Simulation summary

Crystal & System & Theory & Remark & Result \\
\hline
hydroxylated wurtzite ZnO(0001), with 5.6 bridging OH per nm² & recoil ejection of Zn from the surface, kick along the outward normal to the Zn atom, which has 4 Zn-O bonds to the surface and lies 2.37 Å below the highest atom, 1.08 nm² cell at 0 K, one trajectory after a recoil of 12.24 eV, the departing fragment being the kicked atoms with any ligands that hung on them, less any that have broken away & r²SCAN molecular dynamics & - & kinetic energy of the leaving fragment in the normal direction, t = 8.8 fs 11.29 eV; kinetic energy of the leaving fragment in the normal direction, t = 17.8 fs 8.71 eV; kinetic energy of the leaving fragment in the normal direction, t = 28.23 fs 6.36 eV; kinetic energy of the leaving fragment in the normal direction, t = 41.73 fs 4.54 eV; kinetic energy of the leaving fragment in the normal direction, t = 56.73 fs 3.44 eV; kinetic energy of the leaving fragment in the normal direction, t = 73.23 fs 2.67 eV \\
HCl-modified a-InGaZnO4 (6.0 HCl per nm² added to the bare surface) & recoil ejection of GaCl from the surface, kick along the outward normal to the group GaCl as a whole with ligands that it shared with its neighbours, which has 4 Ga-O and 1 Cl-Zn bonds to the surface and whose Ga lies 3.52 Å below the highest atom, 1.16 nm² cell at 0 K, one trajectory after a recoil of 14.28 eV, the departing fragment being the kicked atoms with any ligands that hung on them, less any that have broken away & r²SCAN molecular dynamics & may be off, as the trajectory didn't conserve energy well; a learned potential made the glass & kinetic energy of the leaving fragment in the normal direction, t = 10.3 fs 12.96 eV; kinetic energy of the leaving fragment in the normal direction, t = 20.8 fs 10.69 eV; kinetic energy of the leaving fragment in the normal direction, t = 32.8 fs 8.12 eV; kinetic energy of the leaving fragment in the normal direction, t = 47.8 fs 5.50 eV; kinetic energy of the leaving fragment in the normal direction, t = 64.3 fs 4.08 eV; kinetic energy of the leaving fragment in the normal direction, t = 83.8 fs 3.16 eV \\
a-HfO2 carrying 6.7 OH nm⁻², 6.7 nm⁻² of which were then replaced by Br & recoil ejection of HfBr2 from the surface, outward normal recoil of the entire HfBr2 group, E = 11.31 eV (2 Hf-O + 1 Hf-Br bonds to the substrate, Hf depth 2.07 Å from the topmost atom), 1.19 nm² lateral cell, 0 K, 1 trajectory, ejected fragment = kicked atoms + ligands carried along − any that split off & r²SCAN molecular dynamics & may be off, as the trajectory didn't conserve energy well; a learned potential made the glass & kinetic energy of the leaving fragment in the normal direction, t = 191.23 fs 3.80 eV; kinetic energy of the leaving fragment in the normal direction, t = 227.13 fs 3.56 eV; kinetic energy of the leaving fragment in the normal direction, t = 262.97 fs 2.84 eV; kinetic energy of the leaving fragment in the normal direction, t = 307.73 fs 1.69 eV; kinetic energy of the leaving fragment in the normal direction, t = 363.93 fs 1.05 eV \\
initially clean Cu(110) with 8.4 Cl atoms added per nm² & recoil ejection of Cu from the surface, kick along the outward normal to the Cu atom, which has 7 Cu-Cu and 2 Cu-Cl bonds to the surface and lies 1.82 Å below the highest atom, 0.72 nm² cell at 0 K, one trajectory after a recoil of 6.24 eV, the departing fragment being the kicked atoms with any ligands that hung on them, less any that have broken away & r²SCAN molecular dynamics & - & kinetic energy of the leaving fragment in the normal direction, t = 13.57 fs 5.52 eV; kinetic energy of the leaving fragment in the normal direction, t = 24.92 fs 4.70 eV; kinetic energy of the leaving fragment in the normal direction, t = 39.51 fs 4.25 eV; kinetic energy of the leaving fragment in the normal direction, t = 52.2 fs 3.88 eV; kinetic energy of the leaving fragment in the normal direction, t = 68.5 fs 3.19 eV; kinetic energy of the leaving fragment in the normal direction, t = 86.95 fs 2.31 eV \\
initially clean Al(111) with 29.0 H atoms added per nm² & recoil ejection of Al from the surface, kick along the outward normal to the Al atom, which has 6 Al-H and 1 Al-Al bonds to the surface and lies 1.93 Å below the highest atom, 0.83 nm² cell at 0 K, one trajectory after a recoil of 6.317 eV, the departing fragment being the kicked atoms with any ligands that hung on them, less any that have broken away & r²SCAN molecular dynamics & - & kinetic energy of the leaving fragment in the normal direction, t = 8.21 fs 5.19 eV; kinetic energy of the leaving fragment in the normal direction, t = 17.69 fs 3.94 eV; kinetic energy of the leaving fragment in the normal direction, t = 27.1 fs 3.39 eV; kinetic energy of the leaving fragment in the normal direction, t = 37.51 fs 2.83 eV; kinetic energy of the leaving fragment in the normal direction, t = 48.7 fs 1.88 eV; kinetic energy of the leaving fragment in the normal direction, t = 65.25 fs 0.90 eV \\
α-quartz SiO2(0001) with 9.7 F per nm² & recoil ejection of SiF2 from the surface, 17.83 eV recoil of SiF2 as a whole along the outward surface normal, 2 Si-O bonds to the surface, Si 1.29 Å below the highest atom, 1.44 nm² cell, 0 K, single trajectory, departing fragment = kicked atoms plus any ligands still attached, minus any atoms that broke away & r²SCAN molecular dynamics & may be off, as the trajectory didn't conserve energy well & kinetic energy of the leaving fragment in the normal direction, t = 7.5 fs 15.13 eV; kinetic energy of the leaving fragment in the normal direction, t = 16.46 fs 10.20 eV; kinetic energy of the leaving fragment in the normal direction, t = 26.15 fs 5.85 eV; kinetic energy of the leaving fragment in the normal direction, t = 42.21 fs 1.57 eV; kinetic energy of the leaving fragment in the normal direction, t = 79.44 fs 0.30 eV; kinetic energy of the leaving fragment in the normal direction, t = 157.06 fs 0.12 eV \\
reconstructed NH2- and NH-terminated amorphous Si3N4 surface with 6.9 HF/nm² added & recoil ejection of SiF2 from the surface, 14.59 eV recoil of SiF2 as a whole along the outward surface normal, 2 Si-N bonds to the surface, Si 3.41 Å below the highest atom, 1.16 nm² cell, 0 K, single trajectory, departing fragment = kicked atoms plus any ligands still attached, minus any atoms that broke away & r²SCAN molecular dynamics & a learned potential made the glass & kinetic energy of the leaving fragment in the normal direction, t = 8.26 fs 12.18 eV; kinetic energy of the leaving fragment in the normal direction, t = 17.06 fs 8.45 eV; kinetic energy of the leaving fragment in the normal direction, t = 29.06 fs 4.60 eV; kinetic energy of the leaving fragment in the normal direction, t = 47.06 fs 1.50 eV; kinetic energy of the leaving fragment in the normal direction, t = 79.44 fs 0.52 eV; kinetic energy of the leaving fragment in the normal direction, t = 120.56 fs 0.55 eV \\
clean MgO(100) after replacing O with 2 Cl at 5.7 nm⁻² & recoil ejection of MgCl from the surface, kick along the outward normal to the group MgCl as a whole with ligands that it shared with its neighbours, which has 5 Mg-Cl and 1 Cl-Mg bonds to the surface and whose Mg lies 1.42 Å below the highest atom, 1.41 nm² cell at 0 K, one trajectory after a recoil of 7.92 eV, the departing fragment being the kicked atoms with any ligands that hung on them, less any that have broken away & r²SCAN molecular dynamics & - & kinetic energy of the leaving fragment in the normal direction, t = 88.63 fs 1.95 eV; kinetic energy of the leaving fragment in the normal direction, t = 113.99 fs 0.82 eV; kinetic energy of the leaving fragment in the normal direction, t = 140.81 fs 1.18 eV; kinetic energy of the leaving fragment in the normal direction, t = 170.06 fs 0.61 eV; kinetic energy of the leaving fragment in the normal direction, t = 208.69 fs 0.58 eV; kinetic energy of the leaving fragment in the normal direction, t = 258.55 fs 0.36 eV \\
p(2×2)-reconstructed Si(100) slab (initially adsorbate-free, tilted dimers) with F added at a surface density of 16.9 nm⁻² & recoil ejection of F from the surface, kick along the outward normal to the F atom, which has 1 F-Si bond to the surface and is outermost, 1.18 nm² cell at 0 K, one trajectory after a recoil of 4.419 eV, the departing fragment being the kicked atoms with any ligands that hung on them, less any that have broken away & r²SCAN molecular dynamics & may be off, as the trajectory didn't conserve energy well & kinetic energy of the leaving fragment in the normal direction, t = 8.28 fs 3.43 eV; kinetic energy of the leaving fragment in the normal direction, t = 18.48 fs 1.51 eV; kinetic energy of the leaving fragment in the normal direction, t = 44.38 fs 1.01 eV; kinetic energy of the leaving fragment in the normal direction, t = 58.98 fs 0.43 eV; kinetic energy of the leaving fragment in the normal direction, t = 129.97 fs 0.49 eV; kinetic energy of the leaving fragment in the normal direction, t = 168.86 fs 0.21 eV \\